Simulation summary

Crystal, Space group, System, Theory, Result
ordered Ga0.5Al0.5P, P3m1, -, PBEsol, cell volume per atom 20.3 A^3/atom
ordered Hf0.5Zr0.5C(11-20) surface, R-3m, 5.0 Å slab, PBE, avg. NN distance r_NN 2.275 Å; film thickness t from the outermost nuclear positions 3.198 Å; minimum distance between any two atoms 2.245 Å
ordered Na0.5Li0.5Ti2O4, F-43m, -, AM05, mean density of states in a window of roughly ±0.4 eV centred on E_F 0.332 states/eV per atom; Γ-point frequency of the computational cell's topmost phonon branch 676.4 cm⁻¹; formation energy referenced to the I41/amd phases of LiTi2O4 and NaTi2O4 6.609 meV atom⁻¹
Mo3TiC2N2, P-3m1, -, LDA, length of lattice vector a 2.851 Å; cell length c 11.08 Å; crystal density 8.252 g/cm³; avg. NN distance r_NN 2.142 Å; minimum distance between any two atoms 2.134 Å